DFT results

HSE run on baddeleyite-type hafnium dioxide, indium dopant on a hafnium site complexed with lithium in an interstitial position, charge +1, spin 1/2, about C1 symmetry, nucleus: Hf with 7 O at 2.07 to 2.19 Å, 2.16 Å from the atom with the most spin (remark: the isotropic part lacks core polarization) finished: ¹⁷⁷Hf HFC principal value Aii (lowest in magnitude) = -19.1 MHz, ¹⁷⁷Hf A-tensor eigenvalue of intermediate magnitude = -20.7 MHz, largest-magnitude principal value of the ¹⁷⁷Hf hyperfine tensor = -22.2 MHz